Simulation summary

Crystal, System, Method, Remark, Cobalt 2p3/2 core-electron binding energy shift (ΔCEBE) from the same level in the substrate [eV]
pristine cobalt (0001) substrate, "surface Co atom (bonded to 9 Co, and to C of the adsorbate; 0.1 Å above the adsorbate-free surface's top heavy atom; one of 2 alike) beside reacted CoCp2 (split into C10H8Co (on Co) and 2 × H (on Co)), adsorption density 1.19 nm⁻²", RPBE ΔSCF on r2SCAN+rVV10 geometries, "its lab check passed, but had no case like this; other products may be lower; about the mean of a spin-split line", 0.01
Si-terminated bare CoSi₂(111) surface (outermost trilayer Si-Co-Si), "surface Co atom (bonded to 6 Si, and to S of the adsorbate; level with the adsorbate-free surface's top heavy atom) beside reacted SF6 (split into F3S (on Co) and 3 × F (on Si)), adsorption density 0.91 nm⁻²", RPBE ΔSCF on r2SCAN+rVV10 geometries, "its lab check passed, but had no case like this; other products may be lower", 0.79